First-principles data

Crystal, Symmetry, Case, lab value, Method, Result
ZnS, P3m1, -1% biaxial strain in the (10-10) plane, -, DFT (PBEsol), lowest zone-center optical phonon frequency (negative if imaginary) 26.98 cm^-1
SrGeSn2O6, Imm2, -, -, DFT (PBEsol), lowest zone-center optical phonon frequency (negative if imaginary) 68.31 cm^-1; average ε_∞ 5.221; zero-frequency electronic refractive index (directional average) 2.285
AuGeAs2, C2/m, at 10 GPa, -, hybrid DFT (HSE06), atomic volume 18.1 A^3/atom
AlB2-type hafnium diboride, P6/mmm, -, "formation enthalpy = -80 kcal/mol, or -1.16 eV/atom (298 K)", RPA@r2SCAN, formation energy from the elements -1.03 eV/atom